Si-I, N at a substitutional site adjacent to Se at a substitutional site, charge +1, atom: Se with 3 Si at 2.42 Å, part of the defect by r2SCAN ΔSCF (remark: such values missed their lab check, which had only other elements; one k-point can split like atoms by about 0.3 eV) → initial-state term of ΔE_B(Se 3d) (reference: Se on the Si site, defect charge 0) 0.09 eV